DFT results

| formula | symmetry | system | functional | energy of formation [eV] |
|---|---|---|---|---|
| SrMg2Zn9 | C2/m | neutral Zn-on-Mg antisite, 36-atom cell, from the pure elements | r2SCAN | 0.75 |